Compound & Case & Functional & Remark & Result \\
\hline
gaseous CF2Br & name: bromodifluoromethyl radical & binary-encounter-Bethe (BEB) theory on Hartree-Fock orbitals with an ωB97M-V threshold & this method missed its lab check & peak total electron-impact ionization cross section 6.89 Å² \\
gaseous SH(OiPr) & name: hydrido(isopropoxo)sulfur & binary-encounter-Bethe (BEB) theory on G0W0 levels//ωB97X-D3(BJ) & this method missed its lab check & peak total electron-impact ionization cross section 14.4 Å² \\
gaseous Sn(vinyl)4 & name: tetravinyltin & binary-encounter-Bethe (BEB) theory on Hartree-Fock orbitals with an ωB97M-V threshold & this method missed its lab check & peak total electron-impact ionization cross section 23.6 Å² \\
gaseous Sb(SMe)3 & name: tris(methanethiolato)antimony & binary-encounter-Bethe (BEB) theory on G0W0 levels//ωB97X-D3(BJ) & this method missed its lab check & peak total electron-impact ionization cross section 27.2 Å² \\
gaseous Ge(vinyl)4 & name: tetravinylgermane & binary-encounter-Bethe (BEB) theory on G0W0 levels//ωB97X-D3(BJ) & this method missed its lab check & peak total electron-impact ionization cross section 24.9 Å² \\
gaseous SnH3(NiPr2) & name: (diisopropylamido)trihydridotin & binary-encounter-Bethe (BEB) theory on Hartree-Fock orbitals with an ωB97M-V threshold & this method missed its lab check & peak total electron-impact ionization cross section 23.0 Å² \\
gaseous AlMe2(OMe) & name: methoxodimethylaluminium & binary-encounter-Bethe (BEB) theory on Hartree-Fock orbitals with an ωB97M-V threshold & this method missed its lab check & peak total electron-impact ionization cross section 13.1 Å² \\
gaseous La(OH)(OiPr)2 & name: hydroxodiisopropoxolanthanum & binary-encounter-Bethe (BEB) theory on Hartree-Fock orbitals with an ωB97M-V threshold & not checked against measurements & peak total electron-impact ionization cross section 26.9 Å²; electron energy at the peak of the ionization cross section 79 eV \\
gaseous SiHMe3 & name: trimethylsilane & binary-encounter-Bethe (BEB) theory on G0W0 levels//ωB97X-D3(BJ) & this method missed its lab check & peak total electron-impact ionization cross section 13.5 Å² \\
gaseous PdMe & name: methylpalladium & binary-encounter-Bethe (BEB) theory on G0W0 levels//ωB97X-D3(BJ) & not checked against measurements & peak total electron-impact ionization cross section 11.1 Å²; electron energy at the peak of the ionization cross section 72 eV \\
gaseous GeI & name: iodogermylidyne radical & binary-encounter-Bethe (BEB) theory on Hartree-Fock orbitals with an ωB97M-V threshold & this method missed its lab check & peak total electron-impact ionization cross section 9.80 Å² \\
gaseous HfCl2(NH3) & name: amminedichlorohafnium & binary-encounter-Bethe (BEB) theory on G0W0 levels//ωB97X-D3(BJ) & not checked against measurements; spin-contaminated & peak total electron-impact ionization cross section 16.5 Å²; electron energy at the peak of the ionization cross section 62 eV \\
gaseous SiS2 & name: silicon disulfide & binary-encounter-Bethe (BEB) theory on G0W0 levels//ωB97X-D3(BJ) & this method missed its lab check & peak total electron-impact ionization cross section 10.8 Å² \\
gaseous BMe2(tBu) & name: (tert-butyl)dimethylborane & binary-encounter-Bethe (BEB) theory on G0W0 levels//ωB97X-D3(BJ) & this method missed its lab check & peak total electron-impact ionization cross section 20.5 Å² \\
gaseous InH2(AsH3) & name: (arsine)dihydridoindium & binary-encounter-Bethe (BEB) theory on G0W0 levels//ωB97X-D3(BJ) & this method missed its lab check & peak total electron-impact ionization cross section 11.3 Å² \\
gaseous Ni(NMe2)2 & name: bis(dimethylamido)nickel & binary-encounter-Bethe (BEB) theory on G0W0 levels//ωB97X-D3(BJ) & not checked against measurements; a ground state's spin is unsure & peak total electron-impact ionization cross section 21.4 Å²; electron energy at the peak of the ionization cross section 80 eV \\
gaseous SnH3I & name: trihydridoiodotin & binary-encounter-Bethe (BEB) theory on G0W0 levels//ωB97X-D3(BJ) & this method missed its lab check & peak total electron-impact ionization cross section 11.1 Å² \\
gaseous InCl2(OSiMe3) & name: dichloro(trimethylsiloxo)indium & binary-encounter-Bethe (BEB) theory on Hartree-Fock orbitals with an ωB97M-V threshold & this method missed its lab check & peak total electron-impact ionization cross section 22.2 Å² \\
gaseous AsCl3 & name: arsenic trichloride & binary-encounter-Bethe (BEB) theory on G0W0 levels//ωB97X-D3(BJ) & this method missed its lab check & peak total electron-impact ionization cross section 13.8 Å² \\
gaseous SnBrI3 & name: bromotriiodotin & binary-encounter-Bethe (BEB) theory on Hartree-Fock orbitals with an ωB97M-V threshold & this method missed its lab check & peak total electron-impact ionization cross section 22.1 Å² \\
gaseous BMe2(NC4H8) & name: dimethyl(pyrrolidino)borane & binary-encounter-Bethe (BEB) theory on G0W0 levels//ωB97X-D3(BJ) & this method missed its lab check & peak total electron-impact ionization cross section 21.8 Å² \\
gaseous GeMe(OMe)3 & name: trimethoxy(methyl)germane & binary-encounter-Bethe (BEB) theory on G0W0 levels//ωB97X-D3(BJ) & this method missed its lab check & peak total electron-impact ionization cross section 20.6 Å² \\
gaseous GaMe2(StBu) & name: (tert-butanethiolato)dimethylgallium & binary-encounter-Bethe (BEB) theory on Hartree-Fock orbitals with an ωB97M-V threshold & this method missed its lab check & peak total electron-impact ionization cross section 23.1 Å² \\
gaseous BCl3(PMe3) & name: trichloro(trimethylphosphine)boron & binary-encounter-Bethe (BEB) theory on Hartree-Fock orbitals with an ωB97M-V threshold & this method missed its lab check & peak total electron-impact ionization cross section 22.6 Å² \\